First-principles data

r2SCAN predicts that the (10-11) surface of Os4GeSi3 (R3) has a surface formation energy of 2.2 J/m^2.